Simulation summary

Within TASK, zircon-type bismuth vanadium tetraoxide is found to have a theoretical bandgap of 3.14 eV.

In experiments on unstrained SrBi2O6 (P-31m), the optical gap is 1.93 eV (diffuse reflectance). Within r²SCAN, trigonal strontium bismuth oxide SrBi$_{2}$O$_{6}$ (P$\bar{3}$1m) (+3% (10$\bar{1}$0) biaxial strain) is found to have a theoretical bandgap of 1.71 eV.